Simulation summary

C₁₀H₇P₃ (space group No. 2) by MS0 (remark: doubtful: it includes the strain energy of another functional's geometry) -> formation energy from the elements 0.11 eV atom⁻¹
Cu₂Sn₂Sr₃ (space group No. 71) by DFT (PBEsol) -> formation energy from the elements -0.40 eV atom⁻¹
PdSc₂Zr (space group No. 123), +1% biaxial strain in (001), no Poisson relaxation by DFT (PBEsol) -> computed energy gap 0.00 eV
RhV (space group No. 123) by PET-OMat-S (machine-learned potential) -> bulk modulus K 212 GPa
Ag2CdSiSSe3 (space group Cm) by WC -> hole conductivity effective mass (directional harmonic mean) 0.661 m_e
AuSn (space group Pm-3m) by DFT (LDA) (remark: doubtful: it includes the strain energy of another functional's geometry) -> energy difference ΔE with respect to the P4/mmm phase -1.94 meV atom⁻¹
Bi₄Hf₅ (space group No. 87) by hybrid DFT (HSE06) -> electronic DOS in a window of about ±0.2 eV centered on the Fermi energy 0.761 states/eV per atom
BaNb2O6 (space group Pmma), +1.2% biaxial strain in the (001) plane by PET-OMat-S (machine-learned potential) -> elastic strain energy 3.664 meV atom⁻¹, mean in-plane stress (negative in compression) 3.242 GPa
CCl₃F₃Ge (space group No. 12), +2% strain applied along the [100] axis by rVV10 -> elastic strain energy 0.403 meV atom⁻¹, tension-positive uniaxial stress 0.307 GPa
Ba₅O₁₄SrTi₄ (space group No. 38) by hybrid DFT (HSE06) -> computed energy gap 3.38 eV
Zr2TaNi4Si4 (space group Imm2) by MACE-MPA-0 (machine-learned potential) -> formation energy from the elements -0.79 eV atom⁻¹
B2SbAs (space group Cm), Cm order with 56% unlike pairs by hybrid DFT (HSE06) -> computed energy gap 1.31 eV
BaGa₂In₂O₇ (space group No. 155) by N12 -> average electron effective mass 0.48 m_e
Pt3Al (space group Pm-3m) by PET-MAD-S 1.6 (machine-learned potential) -> average volume per atom 14.8 Å^3/atom
double perovskite La₂LiO₆Ta by DFT (r2SCAN) -> average volume per atom 12.9 Å^3/atom
Mg₂S₂SnTe (space group No. 156) by DFT (LDA) -> average electron effective mass 0.30 m_e